Simulation summary

We ran r2SCAN on VCo7 intermetallic (#187) and found that its mean Bader charge (V) is 1.05 e and its mean Bader charge (Co) is -0.15 e.
We ran r2SCAN+U on RbTiP2O7 (#14) and found that its mean Bader charge (Rb) is 0.90 e, its mean Bader charge (Ti) is 2.18 e, its mean Bader charge (P) is 3.88 e and its mean Bader charge (O) is -1.55 e.
We ran r2SCAN+rVV10 on Rb4Ce3PaS8 (R-3m) and found that its mean Bader charge (Rb) is 0.79 e, its mean Bader charge (Ce) is 1.83 e, its mean Bader charge (Pa) is 2.15 e and its mean Bader charge (S) is -1.35 e.
When Ca3YAs3 (P213) is calculated with r2SCAN, the mean Bader charge (Ca) is 1.39 e, the mean Bader charge (Y) is 1.76 e and the mean Bader charge (As) is -1.98 e.